First-principles data

Formula; Symmetry; System; Functional; Remark; Result; measured
Co2FeO4; Imma; -; r2SCAN meta-GGA; -; formation energy -1.42 eV/atom; -
LiMnAlF6; P321; -; r2SCAN+rVV10; the magnetic order is undecided; magnetic moment 0.19 μB/atom; -
cesium tetrathioarsenate; I-43m; (411) surface plane; r2SCAN meta-GGA; may be polar; surface energy 0.27 J/m2; -
cyanuric chloride; C2/c; (001) surface plane; r2SCAN+D4; -; surface energy 0.09 J/m2; -
cobalt gallate; Fd-3m; -; r2SCAN+U, with HSE06's ε∞; -; static dielectric constant 10.4; static permittivity = 9.2 (spinel)
BaNiZn2; Cmcm; -; r2SCAN meta-GGA; -; "shear modulus 25 GPa; Young's modulus 64 GPa"; -
BiAl(BO3)2; R-3; -; r2SCAN, harmonic; -; "lowest optical phonon at Γ (negative if imaginary) by r2SCAN 120 cm⁻¹; highest phonon at Γ without the LO shift by r2SCAN 1264 cm⁻¹; lowest phonon among the waves that double the cell (negative if imaginary) by r2SCAN 61 cm⁻¹; most imaginary phonon (negative, or 0 if there is none) by r2SCAN 0 cm⁻¹; top of the phonon spectrum by r2SCAN 1387 cm⁻¹; mean phonon frequency by r2SCAN 538 cm⁻¹"; -
antiperovskite Sr3PN; Pm-3m; -; AFQMC on the volume (with the RPA's size correction); -; "bulk modulus by AFQMC 53.8 GPa; volume by AFQMC 25.60 Å³ per atom; correction by AFQMC to the volume -0.6 %"; -